LaScO3 [I4/mcm] by PBE => lattice constant a 5.736 Å, lattice constant c 8.173 Å, density 5.728 g/cm³, mean distance to the nearest neighbour 2.162 Å, shortest distance from Sc to another atom 2.043 Å; vs measured: LaScO3 (perovskite, Pnma): density 5.786 g/cm³ (from unit-cell volume)
ScPb2PS6 [Fm-3m], at 4 GPa by optB86b-vdW => volume 19.9 Å³ per atom
calcite-type FeCO3, on the lattice of MnCO3 by PBEsol => largest spin moment on one atom 3.478 μB; vs measured: unstrained FeCO3 (calcite type, R-3c): ordered moment 5 μB (for Fe, neutron diffraction)
ScAl2BN4 [Pm] by PET-MAD-S 1.6 (machine-learned potential) => formation energy -1.37 eV per atom